Calculated properties

r2SCAN+rVV10 run on α-cristobalite SiO2(101) slab bearing 4.9 NH2 per square nanometer of surface, gain peak (mostly the symmetric C-H stretch of CH3 bonded to N) in the infrared difference spectrum (after less before, reacting groups only, field normal to the surface, 20 cm-1 line width) of the step N-H* + Hf(NEtMe)4 → N-Hf(NEtMe)3* + HNEtMe, computational cell 1.6 nm² in area (remark: not checked against measurements; one of several forms of this termination; the product may have lower forms) finished: IR intensity gain per cell, expressed as a single line of equal peak height = 180 km/mol